{"compound": "rock-salt TiN", "space_group": "Fm-3m", "system": "dilute Cu solute", "method": "r2SCAN", "heat of solution of Cu on Ti's site [eV]": 1.72, "heat of solution of Cu on Ti's site at saturation [eV]": 1.72, "change of volume by one atom of Cu on Ti's site [Å³]": 0.4, "binding energy of Cu on Ti's site with a vacancy [eV]": -0.01}